DFT (PBEsol) run on α-cristobalite SiO2(101) slab bearing 4.9 NH2 per square nanometer of surface, band of the symmetric N-H stretch of weakly hydrogen-bonded NH2 bonded to Si (the lower in wavenumber of 2 such; 4 modes per cell) at the reacting site before the step N-H* + HfCl4 → N-HfCl3* + HCl, cell area 1.6 nm² (remark: one of several forms of this termination) finished: mean length of the stretching bonds = 1.033 Å